First-principles data

CaAuAgIn (F-43m), (110) face, thickness t = 4.9 Å | r²SCAN | density of states within about 0.2 eV of the Fermi level: 0.500 states/eV per atom
TaIr2Cu (P4/mmm), Ta_Cu (q = 0), calculated in a cell of 32 atoms | r²SCAN | density of states within about 0.4 eV of the Fermi level: 0.397 states/eV per atom